DFT results

GGA-PBEsol gives a (001) film of Nb2Cu (about 9 Å thick, with Zr for the outermost Nb) a mean distance to the nearest neighbour of 2.720 Å, a height between the outermost atoms of 7.666 Å and a distance from a replaced site to the nearest atom of the rest of the film of 2.919 Å.

HSE06+D3 predicts that an ultrathin sheet of triclinic BrIS$_2$Zr [P$\bar{1}$] (2-layer) has a mean distance to the nearest neighbour of 2.465 Å, a height between the outermost atoms of 10.82 Å and a mean spacing of the layers of 6.875 Å.

r²SCAN gives the hexagonal C$_2$GaSTi$_4$ (11$\bar{2}$0) surface [P$\bar{6}$m2] (film thickness 6.2 Å) a mean distance to the nearest neighbour of 2.164 Å, a distance between the film's outermost nuclei of 5.580 Å and a shortest distance between two atoms of 2.001 Å.

r²SCAN gives the orthorhombic HfN$_2$Ti$_2$ (010) surface [Immm] (film thickness 8.2 Å) a mean distance to the nearest neighbour of 2.067 Å, a distance between the film's outermost nuclei of 6.348 Å and a shortest distance between two atoms of 1.992 Å.

HSE gives the (010) surface of orthorhombic AgInSe$_2$ (silver indium diselenide) [Pna2$_1$] (film thickness 8.5 Å) a mean distance to the nearest neighbour of 2.555 Å, a distance between the film's outermost nuclei of 7.322 Å and a shortest distance between two atoms of 2.472 Å.

HSE gives the trigonal F$_6$Ni$_2$Sr (11$\bar{2}$0) surface [P$\bar{3}$1m] (film thickness 10.4 Å) a mean distance to the nearest neighbour of 2.020 Å, a distance between the film's outermost nuclei of 9.567 Å and a shortest distance between two atoms of 1.906 Å.

r²SCAN gives the trigonal AsBiHg (11$\bar{2}$0) surface [P3m1] (film thickness 10.2 Å) a mean distance to the nearest neighbour of 2.785 Å, a distance between the film's outermost nuclei of 8.607 Å and a shortest distance between two atoms of 2.567 Å.

r²SCAN predicts that the orthorhombic CSiTi$_3$ (001) surface [Pnma] (film thickness 17.6 Å) has a mean distance to the nearest neighbour of 2.190 Å, a distance between the film's outermost nuclei of 16.59 Å and a shortest distance between two atoms of 2.025 Å.

HSE predicts that the monoclinic CdSe$_3$Zn$_2$ (010) surface [Cc] (film thickness 6.1 Å) has a mean distance to the nearest neighbour of 2.441 Å, a distance between the film's outermost nuclei of 4.322 Å and a shortest distance between two atoms of 2.388 Å.

r²SCAN predicts that the tetragonal LaNiO$_4$Sr (100) surface [I4mm] (film thickness 7.6 Å) has a mean distance to the nearest neighbour of 2.078 Å, a distance between the film's outermost nuclei of 6.230 Å and a shortest distance between two atoms of 1.879 Å.

GGA-PBEsol gives a slab cut parallel to the (001) plane of F$_6$GaNb (approximately 13 Å thick, indexed in the ordered unit cell, with Cl on the outermost F sites) a mean distance to the nearest neighbour of 2.009 Å, a height between the outermost atoms of 13.40 Å and a distance from a replaced site to the nearest atom of the rest of the film of 2.309 Å.

HSE gives the (100) surface of orthorhombic K$_2$S$_3$ (potassium trisulfide) [Cmc2$_1$] (film thickness 7.2 Å) a mean distance to the nearest neighbour of 2.488 Å, a distance between the film's outermost nuclei of 6.639 Å and a shortest distance between two atoms of 2.052 Å.

GGA-PBEsol predicts that a slab cut parallel to the (100) plane of Ag$_2$BaGaGe (approximately 9 Å thick, indexed in the ordered unit cell, with Cu on the outermost Ag sites) has a mean distance to the nearest neighbour of 2.598 Å, a height between the outermost atoms of 8.046 Å and a distance from a replaced site to the nearest atom of the rest of the film of 2.319 Å.

r²SCAN predicts that the orthorhombic CuPSe (001) surface [Pnma] (film thickness 8.0 Å) has a mean distance to the nearest neighbour of 2.204 Å, a distance between the film's outermost nuclei of 7.075 Å and a shortest distance between two atoms of 2.155 Å.

r²SCAN predicts that the monoclinic C$_2$Hf$_3$O (100) surface [C2/m] (film thickness 9.7 Å) has a mean distance to the nearest neighbour of 2.202 Å, a distance between the film's outermost nuclei of 7.946 Å and a shortest distance between two atoms of 2.133 Å.

r²SCAN predicts that the trigonal Rh$_2$Sc$_3$ (0001) surface [P$\bar{3}$m1] (film thickness 5.5 Å) has a mean distance to the nearest neighbour of 2.663 Å, a distance between the film's outermost nuclei of 3.624 Å and a shortest distance between two atoms of 2.648 Å.

r²SCAN gives the orthorhombic FeNZr$_3$ (110) surface [Cmcm] (film thickness 6.2 Å) a mean distance to the nearest neighbour of 2.204 Å, a distance between the film's outermost nuclei of 5.078 Å and a shortest distance between two atoms of 2.085 Å.

HSE predicts that the (100) surface of Al5P2Sb3 [Imm2] (8.3 Å film) has a mean distance to the nearest neighbour of 2.464 Å, a distance between the film's outermost nuclei of 7.157 Å and a shortest distance between two atoms of 2.325 Å.

r²SCAN predicts that the (110) surface of HfZr2CN2 [I4/mmm] (6.9 Å film) has a mean distance to the nearest neighbour of 2.238 Å, a distance between the film's outermost nuclei of 4.664 Å and a shortest distance between two atoms of 2.175 Å.

GGA-PBEsol gives the monoclinic Au$_3$BiInSb (010) surface [P2$_1$/m] (film thickness 6.1 Å) a mean distance to the nearest neighbour of 2.720 Å, a distance between the film's outermost nuclei of 5.128 Å and a shortest distance between two atoms of 2.666 Å.

GGA-PBEsol gives the tetragonal EuRhSi$_3$ (100) surface [I4mm] (film thickness 4.2 Å) a mean distance to the nearest neighbour of 2.512 Å, a distance between the film's outermost nuclei of 2.299 Å and a shortest distance between two atoms of 2.371 Å.

r²SCAN predicts that the (11-20) surface of LaAlSi2 [P-3m1] (6.2 Å film) has a mean distance to the nearest neighbour of 2.603 Å, a distance between the film's outermost nuclei of 4.495 Å and a shortest distance between two atoms of 2.375 Å.

GGA-PBEsol gives the monoclinic Au$_2$Ga$_5$ (001) surface [C2/c] (film thickness 12.3 Å) a mean distance to the nearest neighbour of 2.590 Å, a distance between the film's outermost nuclei of 10.60 Å and a shortest distance between two atoms of 2.528 Å.

r²SCAN gives the hexagonal GeTaW (10$\bar{1}$0) surface [P$\bar{6}$2m] (film thickness 6.1 Å) a mean distance to the nearest neighbour of 2.586 Å, a distance between the film's outermost nuclei of 4.372 Å and a shortest distance between two atoms of 2.456 Å.